- HfO2 in Pca21, N on O's site next to Si on Hf's site, charge 0, spin 1/2, on the O site with 3 Hf at a mean 2.10 Å, about C1 symmetry, nucleus: O with 1 Si at 1.73 Å and 2 Hf at 2.19 to 2.46 Å, 2.4 Å from the atom with the most spin: DD-PBE0 on HSE06 geometries (remark: this charge is never the stable one; the electron may be partly the host's own) isotropic ¹⁷O HFCC -29.5 MHz, ¹⁷O anisotropic HFCC A_aniso (A∥ = A_iso + 2A_aniso) -12.7 MHz, ¹⁷O quadrupolar coupling constant CQ -4.04 MHz, site spin magnetisation (Voronoi-cell integration) 0.072 electrons
- amorphous In2O3, O atom (bonded to 3 In; 3.98 Å from the defect) at an O vacancy holding one H (charge -1; as H on metal; the missing O was bonded to 4 In; nearest metals In at 1.9 Å, In at 2.2 Å, In at 2.4 Å, In at 2.4 Å and In at 3.4 Å): r2SCAN (remark: not checked against measurements; a learned potential made the glass; it may ionize in a larger cell; metals trap two of the electrons, and in HSE06 such forms are almost never as stable as charge +1; includes a lasting rearrangement of the glass; without the cell's charged background, about 0.2 eV higher per unit of positive charge; with the core hole its sign may differ) O 1s binding energy shift in the initial-state approximation, relative to the O mean in the pristine film -0.25 eV, ΔEB(O 1s, initial state) with respect to the same site in the defect-free cell -0.03 eV
- Ga-Zn-O in the amorphous phase (Ga:Zn at. ratio 2:1), O atom (neighbours Ga at 1.88 Å (which has 4 O), Ga at 1.91 Å (4 O), Ga at 1.91 Å (4 O); 2.65 Å from the defect) at interstitial H (charge -1; as H on metal; nearest metals Zn at 1.7 Å, Zn at 1.7 Å, Ga at 2.5 Å, Ga at 3.1 Å and Ga at 3.3 Å): HSE06 on r2SCAN geometries (remark: such values missed their lab check; a learned potential made the glass; usually not the lowest form at this charge; includes a lasting rearrangement of the glass) ¹⁷O C_Q 6.61 MHz, η (EFG) 0.31
- reaction Ir(EtCp)(chd)* → Ir(EtCp)* + chd* on Ir(111) precovered with 5.6 NH per nm², 1.61 nm² cell, chd: 1,3-cyclohexadiene: harmonic transition-state theory on rev-vdW-DF2 (remark: this method missed its lab check on clean surfaces' barriers; the layer rearranges into a lower form than its reference; the surface itself rearranges; counts from the reactant's rearranged layer; the top may be too high, as its layer is in a higher form than the reactant's; the search may have missed a lower arrangement of the layer; DFT didn't follow the whole path; may be too fast, as any rise to the separated fragments isn't counted) log10 of the forward rate constant in s⁻¹ at 200 °C -10.7, log10 of the forward rate constant in s⁻¹ at 300 °C -6.5, log10 of the forward rate constant in s⁻¹ at 400 °C -3.5
- an O vacancy with added H near the interface of amorphous Al2O3 on SnO(001), 2.7 Å into the SnO from interface 1: HSE06+D3(BJ) (remark: one site in one model; includes a wider rearrangement of the stack; the passivant doesn't stay bonded at the defect; an unsure charge correction; its depth differs with its charge; not checked against measurements) H passivation (binding) energy vs. interstitial H at 5.3 Å depth in SnO, EF − E_VBM = 0 in SnO, positive if bound 1.66 eV, H trapping energy relative to the H interstitial 5.3 Å into SnO (positive = bound), EF at the gap center of SnO 1.66 eV, binding energy of H (positive for bound) referenced to the H interstitial 5.3 Å deep in SnO, EF at the conduction-band minimum of SnO 1.66 eV
- Ru(0001), with a full layer of H in fcc hollows, reacted Hf(NEt2)4 (turned into C16H41HfN4 (with H from the slab, with no bond to the surface)), coverage 0.63 per nm²: r2SCAN on r2SCAN+rVV10 geometries (remark: other products may be lower) Φ (with adsorbate) 3.00 eV
- the aqueous cleavage of the Sc-O bond of Sc(OH)2(H2O)-OSi(OH)3 (a cluster model of a silicate of Sc) by F⁻, 3 further explicit waters, etchant at 1 mol/L, a path on which the metal first binds the new group: ωB97M-V/C-PCM//B3LYP-D4 (remark: this method missed its lab check; includes the metal's uptake of water; the metal may hold too few waters; forms with a further bridge, which can be much lower, were left out) ΔGRC relative to isolated reactants (T = 25 °C) -62.0 kJ mol⁻¹, first transition-state free energy referenced to the reactants at infinite separation (scandium–fluorine bond formation, 25 °C) -30.9 kJ mol⁻¹, Gibbs free energy at 25 °C of intermediate Int1 (after the metal binds a new ligand other than water, before bond cleavage) referenced to the infinitely separated reactants -87.0 kJ mol⁻¹, Gibbs free energy of TS2 (2 H transfers) relative to the separated reactants at 25 °C -56.8 kJ mol⁻¹, Gibbs free energy of the second intermediate (bond intact, new non-water ligand on the metal) relative to the separated reactants at 25 °C -62.9 kJ mol⁻¹, TS3 free energy vs. free reactants (Sc-O bond rupture, 25 °C) -41.4 kJ mol⁻¹
- In-Zn-O in the amorphous phase (In:Zn at. ratio 1:3), O atom (neighbours Zn at 1.92 Å (which has 4 O), Zn at 1.93 Å (4 O), In at 2.06 Å (5 O), Zn at 2.32 Å (4 O); 3.52 Å from the defect) at an O vacancy (charge +2; the missing O was bonded to 2 In and 1 Zn; nearest metals In at 2.4 Å, In at 2.4 Å, Zn at 2.7 Å, Zn at 3.0 Å and Zn at 3.4 Å): r2SCAN ΔSCF (remark: not checked against measurements; a learned potential made the glass; without the cell's charged background, about 0.2 eV higher per unit of positive charge) ΔEB(O 1s) with respect to the pristine-film O average 0.03 eV
- pristine Mo(110), band of the symmetric Mo-C stretch of CH3 bonded to three Mo (one mode per cell) at the reacting site after the step Pt(MeCp)Me3 → Pt(MeCp)Me2* + Me*, cell area 1.1 nm²: r2SCAN+rVV10 (remark: other bonds also changed, which the equation doesn't show; the product may have lower forms) mean bond distance of the stretching bonds 2.377 Å, k∥ (Cartesian, interatomic, along the bond) 3.2 eV/Å²
- Ga–Sb oxidation by Br2(aq) in GaSb modeled as the Ga(OH)2(H2O)-SbH2 cluster, 1 M etchant plus 3 more explicit water molecules, one-step oxidation channel, not the lowest channel identified: ωB97M-V/C-PCM//B3LYP-D4 (remark: this method missed its lab check; the metal has fewer neighbors than in many solids, so may react far more easily than its film; the metal may hold too few waters; ωB97M-V's barriers on metals are below measured ones) maximum Gibbs energy rise from the reactants or any minimum to a later transition state at 25 °C 29.5 kJ mol⁻¹
- amorphous SiC:H dielectric whose H atomic fraction is 42% (represented by Si40C44H60), reaction Si-C + H2S → Si-SH + H-C of one molecule with one Si-C bond, at one 1.9 Å bond chosen for a low-lying TS, where the attacked Si has 4 C neighbors and the leaving C has 4 Si, at 84°, 104° and 136° to the bond: PBE0-D3(BJ) on r2SCAN+rVV10 geometries (remark: barely checked against measurements; the glass is a bond-switching model; probably about 0.2 eV too low, to judge by coupled cluster on molecules) transition-state energy relative to the gas-phase molecule and pristine glass 1.26 eV, E_act with respect to the molecule's most favorable state next to the bond 1.41 eV
- α-cristobalite SiO2(101) with a single-silanol density of 4.9 nm⁻², band of the Hf-O stretch of O bonded to Hf and Mg (mixed with the Mg-O stretch of O bonded to Hf and Mg; one mode per cell) at the reacting site after the step Mg-O-H* + HfCl4 → Mg-O-HfCl3* + HCl (earlier: MgCp2 binds at O-H and loses Cp as CpH, then H2O replaces the grafted group's Cp with OH, releasing CpH), cell area 1.6 nm²: PBEsol (remark: the product may have lower forms) mean bond distance of the stretching bonds 1.826 Å
- dipalladium silicide in P-62m, No. 189, Na diffusing by the vacancy mechanism, substitutional on the Pd site, paired with V_Pd: PBEsol on r2SCAN geometries (remark: not checked against measurements) impurity–vacancy binding energy (positive if attractive) 0.10 eV
- protolytic elimination of H2 from SiHI2OH + H2O to form SiI2(OH)2 in the gas phase: transition-state theory with Eckart tunneling on PBE0-D3(BJ)//ωB97X-D3(BJ) (remark: the same calculation in ωB97M-V missed its lab check on rates) log₁₀[k∞(100 °C)/(cm³ molec⁻¹ s⁻¹)] -30.6, log₁₀[k∞(200 °C)/(cm³ molec⁻¹ s⁻¹)] -27.2, log₁₀[k∞(300 °C)/(cm³ molec⁻¹ s⁻¹)] -24.9, log₁₀[k∞(400 °C)/(cm³ molec⁻¹ s⁻¹)] -23.2
- water attack on the Si-O bond of SiF3-OH, assisted by H3PO4, in aqueous solution, with 3 extra explicit water molecules and 1 M etchant, via an associative route: LC-ωPBE-D3(BJ)/SMD//B3LYP-D4 (remark: this method missed its lab check) ΔGRC relative to isolated reactants (T = 25 °C) 7.6 kJ mol⁻¹, first transition-state free energy referenced to the reactants at infinite separation (silicon–oxygen bond formation, 25 °C) 40.8 kJ mol⁻¹, G_rel of the 1st intermediate (adduct, T = 25 °C, referenced to separated reactants) 15.4 kJ mol⁻¹, Gibbs free energy of TS2 (2 H transfers) relative to the separated reactants at 25 °C 18.0 kJ mol⁻¹, free energy of intermediate 2 (an adduct) with respect to the isolated reactants at 25 °C 6.7 kJ mol⁻¹, ΔG(INT3, adduct) vs. separated reactants at 25 °C 13.2 kJ mol⁻¹
- reaction Rh(CH2CHCH2)(CO)2* → Rh(CH2CCH2)(CO)2* + H* on Si-terminated MnP-type RhSi(011) (axes b < a < c) precovered with 3.8 CH2CHCH2 per nm², surface cell area 1.58 nm²: rev-vdW-DF2 (remark: the layer has a lower arrangement that the search missed; the surface itself rearranges; the barrier may be too low, as DFT didn't follow the whole path) length of the breaking C-H bond in the transition state 1.72 Å, magnitude of the imaginary frequency at the transition state in the rigid-slab approximation 778 1/cm, q_ads(TS), net Bader charge -1.45 e, ZPVE correction to the forward barrier height -0.18 eV
- aqueous half-reaction [Cu(NH3)3(H2O)3]³⁺ + e⁻ ⇌ [Cu(NH3)3(H2O)2]²⁺ + H2O: r2SCAN-D4/SMD//B3LYP-D4 with no outer waters and a literature proton hydration energy (remark: the same calculation in ωB97M-V/SMD missed its lab check; the method's mean absolute error on like measurements is 0.26 V) E° vs SHE 2.16 V
- indium(III) arsenide in F-43m, No. 216, stretched along [210], otherwise unconstrained: r2SCAN [001] lateral strain at a longitudinal tensile strain of 1% -0.4 %, [001] lateral strain at a longitudinal tensile strain of 2.5% -1.2 %, [001] lateral strain at a longitudinal tensile strain of 5% -2.3 %, [001] lateral strain at a longitudinal tensile strain of 7.5% -3.6 %, [001] lateral strain at a longitudinal tensile strain of 10% -4.9 %, [001] lateral strain at a longitudinal tensile strain of 12.5% -6.3 %
- Ru2Al3 in I4/mmm, No. 139, Ir at the Ru position, chemical potentials bounded by the elemental phases or spontaneous vacancy formation, competing compounds not considered: RPBE on r2SCAN geometries (remark: not checked against measurements) solution energy of Ir under Ru-rich conditions, relative to bulk Ir -0.66 eV, solution energy of Ir under Al-rich conditions, relative to bulk Ir -2.35 eV
- TiN(111), with a full layer of O in the places of the next N, and H on one O in three, C atom (in C12H35HfN4; bonded to 3 H and C; one of 4 alike) of reacted Hf(NEtMe)4 (turned into C12H35HfN4 (with H3 from the slab, on O)), coverage 0.62 per nm²: RPBE ΔSCF on r2SCAN+rVV10 geometries (remark: not checked against measurements; an idealized termination; other products may be lower; the hole is probably overscreened in this small cell) core-level C 1s binding-energy shift (relative to C bonded to 3 H and C in gaseous Hf(NEtMe)4, after adding the adsorbate-free surface's work function) -0.39 eV
- amorphous InGaZnO4 bearing 6.9 OH groups per square nanometer, surface In atom (bonded to 4 O; 4.3 Å below the adsorbate-free surface's top heavy atom) beside the adsorbed product of the step O-H* + O-AlMe(OiPr)* → (O)2Al(OiPr)* + CH4 (earlier: AlMe2(OiPr) monomer binds at O-H and loses Me as CH4), 0.86 nm⁻² coverage: r2SCAN ΔSCF on r2SCAN+rVV10 geometries (remark: its lab check passed, but had no case like this; one small patch, and a learned potential made the glass; the surface is metastable, as it has a lower form; its calibration, in a metal, may not carry over; the product may have lower forms) In 3d5/2 binding energy (referenced to the vacuum level of the adsorbate-free surface, calibrated to one measured line) 448.86 eV
- wolfram in Im-3m, No. 229, kink in a step parallel to the [-111] direction on the (211) facet, non-reconstructed (15 7 10) vicinal model, 8.2 Å between kinks, 11.7 Å terraces: PBEsol (remark: not checked against measurements; not converged with the slab's thickness or the k-mesh; depends on the convention for the step's length, here its perpendicular projection) energy to form one of the step's two kinds of kink 346 meV
- Ga-Zn-O in the amorphous phase (Ga:Zn at. ratio 1:1), Zn atom (bonded to 4 O; 3.69 Å from the defect) at an O vacancy (charge 0; the missing O was bonded to 3 Ga; nearest metals Ga at 1.5 Å, Ga at 1.9 Å, Ga at 2.1 Å, Zn at 3.2 Å and Zn at 3.6 Å): LAK on r2SCAN geometries (remark: such values missed their lab check; a learned potential made the glass; includes a lasting rearrangement of the glass) C_Q(⁶⁷Zn) -17.0 MHz
- amorphous In-Ga-Zn oxide (In:Ga:Zn = 3:2:1), O atom (bonded to 3 In and 1 Zn; to 3 In without the defect; 2.51 Å from the defect) at an O vacancy holding one H (charge -1; as H on metal; the missing O was bonded to 1 In, 1 Ga and 1 Zn; nearest metals Zn at 1.9 Å, Ga at 1.9 Å, In at 2.2 Å, Ga at 3.2 Å and In at 3.7 Å): HSE06 on r2SCAN geometries (remark: such values missed their lab check; a learned potential made the glass; metals trap two of the electrons, and in HSE06 such forms are almost never as stable as charge +1) ¹⁷O C_Q 3.33 MHz